DFT results

o-HfO2 in Pca21, Hf-site vacancy, N↑ − N↓ equivalent to 0 μB at q = -2 and 1 μB at q = -3, higher-lying local minimum at q = -3 by r²SCAN (remark: one charge is never the lowest (negative U); one vibration describes it poorly; such values missed their lab check) → effective phonon energy at charge -2, -2/-3 configuration coordinate 74 meV, effective phonon energy at charge -3, -2/-3 configuration coordinate 46 meV
beta-Si3N4, Si-on-N antisite defect, 3-fold Si-coordinated N site, mean distance 1.73 Å, total magnetic moment 1 μB for q = +2 and 0 μB for q = +1 by r²SCAN (remark: one charge would lose its carrier to a band; such values missed their lab check) → effective phonon energy at charge +2, +2/+1 configuration coordinate 54 meV, relaxation energy in charge state +1, from the equilibrium geometry of charge state +2 0.76 eV, mean number of phonons emitted (Huang–Rhys factor) on relaxing in charge state +1 from the charge +2 geometry 10, effective phonon energy at charge +1, +2/+1 configuration coordinate 65 meV, emission FWHM at 0 K for electron capture in charge state +2 0.61 eV